DFT results

We ran PET-OMat-S (machine-learned potential) on monoclinic Sn₂IrMn₂Sc₃Ge (#6) and found that its transverse wave speed cT in a polycrystalline solid is 2.471 km/s and its Debye temperature from elastic constants is 307.8 K.
We ran r²SCAN on the tetragonal Sn₄Fe(101) surface (#124) (4.2 Å thin film) and found that its net spin moment is 0.40 μB per atom.
We ran PBEsol on the (100) surface of BaSrBiF2 (I4mm) (8.2 Å film) (remark: doubtful) and found that its density of states N(E) averaged over approximately EF ± 0.2 eV is 0.343 states/eV per atom.
We ran PBEsol+DMFT on a Si-on-Ge substitution in tetragonal Cu₂TiGe (#123) (x_Si = 25%) and found that its largest lasting magnetic moment of any d shell in the paramagnetic regime is 0.177 μB and its largest instantaneous d-shell moment m_inst is 1.656 μB.